compound; case; theory; remark; isotropic Zr-91 hyperfine coupling of the atom with the most spin (charge state +1) [MHz]
O vacancy with added H and F near the interface of orthorhombic Hf0.5Zr0.5O2(100) on amorphous SiO2; depth into orthorhombic Hf0.5Zr0.5O2 from interface 1: 0.3 Å; HSE06 hybrid DFT; "one site in one model; this method missed its lab check"; 57.6